DFT results

crystal; symmetry; system; theory; remark; result
Al (aluminum); Fm3̄m; in tension along [211], other stresses relaxed; r2SCAN; past the first instability in r2SCAN; "strain energy (at 15% tensile strain) 84.3 meV/atom; strain energy (at 17.5% tensile strain) 105.9 meV/atom; strain energy (at 20% tensile strain) 127.4 meV/atom; strain energy (at 22.5% tensile strain) 148.2 meV/atom"
Si (silicon); Fd3̄m; ordered alloy with Bi substituting for 1 of 16 Si atoms, neutral Si15Bi cell of symmetry F-43m, in tension along [111], other stresses relaxed; r2SCAN; -; "strain energy (at 1% tensile strain) 0.9 meV/atom; strain energy (at 2.5% tensile strain) 5.4 meV/atom; strain energy (at 5% tensile strain) 22.0 meV/atom; strain energy (at 7.5% tensile strain) 49.7 meV/atom; strain energy (at 10% tensile strain) 87.3 meV/atom; strain energy (at 12.5% tensile strain) 132.1 meV/atom"